Computed values

When MoTaN2 (space group P63/mmc) is calculated with PBEsol, the energy of formation is -0.85 eV per atom.
We ran PBEsol on CaLa2TiO6 (space group R-3) and found that its energy of formation is -3.38 eV per atom.